formula, symmetry, experiment, functional, calculated minimum direct band gap [eV]
β-Mg3As2, P-3m1, "Mg3As2 (cubic, Ia-3): band gap = 2.6 eV", HSE06, 1.74